DFT-r2SCAN run on Pt2AuGe4 (space group R-3m) finished: D(E_F) with spin-orbit interaction = 0.30 per eV per atom
r²SCAN+rVV10 run on Ba2SiSe4 (space group P21/m) finished: ∂E_g/∂p = -25.2 meV/GPa, calculated derivative of the band gap with respect to ln V = 0.78 eV, calculated rate of change of the minimum vertical gap with the natural logarithm of volume = 0.78 eV, B = 31.0 GPa
DFT-r2SCAN run on PdCe3S6 (space group Cmc21) finished: 5d orbital population per Ce atom (occupied states) = 2.1, 4f orbital population per Ce atom (occupied states) = 1.0, barycentre of the filled part of the Ce 4f band referenced to the valence band edge E_v = -1.26 eV, 4d orbital population per Pd atom (occupied states) = 9.0, barycentre of the filled part of the Pd 4d band referenced to the valence band edge E_v = -2.23 eV, 3p orbital population per S atom (occupied states) = 4.5
DFT-r2SCAN run on Li8Sb2Se (space group Immm) finished: average Bader charge of Li = 0.87 e, average Bader charge of Sb = -2.54 e, average Bader charge of Se = -1.85 e
DFT-r2SCAN run on Sn2Sr6N (space group P-3m1) finished: incompressibility = 31 GPa
DFT-r2SCAN run on MnPdCuAu (space group I-4m2) finished: ρλ figure of merit along the worst transport axis = 21.7 ×10⁻¹⁶ Ω m²
r²SCAN+rVV10 run on H3TeSBr3 (space group P1) finished: 3p orbital population per S atom (occupied states) = 4.1, barycentre of the filled part of the S 3p band referenced to the valence band edge E_v = -6.11 eV, 4p orbital population per Br atom (occupied states) = 5.4, barycentre of the filled part of the Br 4p band referenced to the valence band edge E_v = -2.45 eV
DFT-r2SCAN run on Al2In2Ba (space group I4/mmm) finished: G = 32.2 GPa, elastic modulus = 78.9 GPa, transverse contraction ratio = 0.23, theoretical density = 5.25 g/cm^3, B = 47.8 GPa, universal anisotropy index A^U = 0.15
DFT-r2SCAN run on Nb2ZrB4 (space group Immm) finished: density of states at the Fermi level = 0.15 per eV per atom
DFT-r2SCAN run on Fe2C (space group P-31m) finished: atomic volume = 9.5 Å^3/atom
r²SCAN+U run on FeCa2O3Cl (space group P4/nmm) finished: electron mass m* in the basal (ab) plane = 13 m0
DFT-r2SCAN run on CoVY2Si2C (space group Cm) finished: electric field gradient V_zz at V = -4.97 ×10²¹ V/m², (V_xx − V_yy)/V_zz at the V site = 0.88, modulus of the vanadium nuclear quadrupole coupling e²Qq/h = 6.25 MHz, highest ν_NQR(V) = 1.23 MHz, electric field gradient V_zz at Co = -1.42 ×10²¹ V/m², (V_xx − V_yy)/V_zz at the Co site = 0.96